First-principles data

We ran DFT-PBEsol on a free-standing 2D crystal of W2SnTe3SSe2 and found that its theoretical bandgap energy is 0.00 eV. When the SrYSe2F(100) surface (P4/nmm, no. 129) (8.1 Å film) is calculated with HISS, the theoretical bandgap energy is 1.80 eV. We ran PBEsol+DMFT on the CaRuCoAs2(100) surface (I-4m2, no. 119) (4.0 Å film) and found that its theoretical bandgap energy is 0.00 eV. When the (001) surface of RuRh2Pt6 (C2/m) (7.8 Å film) is calculated with PBEsol+DMFT, the theoretical bandgap energy is 0.00 eV. When the Mg4AgGa5(101) surface (P4/mmm, no. 123) (6.0 Å film) is calculated with DFT-HSE06, the theoretical bandgap energy is 0.00 eV. We ran rev-vdW-DF2 on the Hf2GaN(10-10) surface (P6_3/mmc, no. 194) (13.8 Å film) and found that its theoretical bandgap energy is 0.00 eV. When a film with its surfaces parallel to the (001) planes of La3RhSe2 (about 9 Å thick (on the ordered crystal's own axes), with Te for the outermost Se) is calculated with DFT-r2SCAN, the theoretical bandgap energy is 0.00 eV. When LaCuS2 (P3m1) is calculated with TASK, the theoretical bandgap energy is 2.20 eV. We ran DFT-HSE06 on SrCaSn (P-62m, no. 189) and found that its theoretical bandgap energy is 0.44 eV. We ran r2SCAN+D3(BJ) on InGa5Te4S2 (Cm, no. 8) and found that its theoretical bandgap energy is 1.24 eV. When the Mg2CdN2(110) surface (I4/mmm, no. 139) (8.8 Å film) is calculated with vdW-DF3-opt1, the theoretical bandgap energy is 0.40 eV. When ZnCdTaN3 (C2/m) is calculated with DFT-HSE06, the theoretical bandgap energy is 2.19 eV.